Computed values

| formula | symmetry | system | functional | remark | result | experiment |
|---|---|---|---|---|---|---|
| HfRh2Fe | No. 123 | - | DFT (r2SCAN) | not the ground state | formation enthalpy -0.62 eV/atom | - |
| CdS | P42/mnm | - | r2SCAN+D4 | - | calculated min. direct gap 1.758 eV | CdS (P63mc): band gap = 2.5 eV (298 K) |
| strontium pyroantimonate | No. 74 | under biaxial strain of -2.4% in the (001) plane | DFT (r2SCAN) | - | wavenumber of the lowest-lying optical phonon at the Brillouin zone centre (negative if imaginary) 51.71 cm^-1; ε∞ (isotropic average) 3.636; mean long-wavelength refractive index 1.907 | - |
| Fe6CoNi2Pd3 | No. 12 | - | PET-OMat-S (machine-learned potential) | - | average volume per atom 12.6 Å³/atom | - |
| Cs2Ag2TiSe4 | No. 21 | - | r2SCAN+rVV10 | - | average volume per atom 30.1 Å³/atom | - |
| MnIn | No. 123 | - | hybrid DFT (HSE06) | - | D(E) averaged from about 0.4 eV below to about 0.4 eV above EF 0.339 states/eV per atom; spin polarization near the Fermi level -8.43 %; maximum local spin moment 4.510 μB | - |
| K2ThBr6 | No. 162 | -2% [11-20] uniaxial strain | r2SCAN+D3(BJ) | - | length of lattice vector c 6.409 Å; ρ 3.688 g cm⁻³; mean NN distance 2.940 Å; shortest K–X distance (X in the first shell) 3.252 Å; longest center-to-vertex distance in the K coordination polyhedron 3.272 Å; mean lateral strain ε_lat 0.648 % | - |
| NiCoSe2 | R-3m | - | DFT-PBEsol | - | D(E) averaged from about 0.2 eV below to about 0.2 eV above EF 0.868 states/eV per atom; average electron speed at the Fermi level 2.004 10⁵ m/s; spin polarization near the Fermi level -57.48 %; Voigt–Reuss–Hill shear modulus 26.56 GPa; polycrystalline Young's modulus (Hill) 72.87 GPa; elastic stiffness c11 101.4 GPa | - |
| K3AgCl4 | No. 65 | in the K3NaCl4 lattice | WC | - | calculated band-gap energy 2.90 eV | - |
| SrBeSi2As4 | No. 82 | - | PET-MAD-S 1.6 (machine-learned potential) | - | average volume per atom 23.2 Å³/atom | - |
| Ni3In2Se2 | No. 166 | - | PET-OMAD-S (machine-learned potential) | - | wavenumber of the lowest-lying optical phonon at the Brillouin zone centre (negative if imaginary) 78.14 cm^-1 | - |
| Mg2PdO4 | No. 65 | - | DFT-PBEsol | - | average volume per atom 10.9 Å³/atom | - |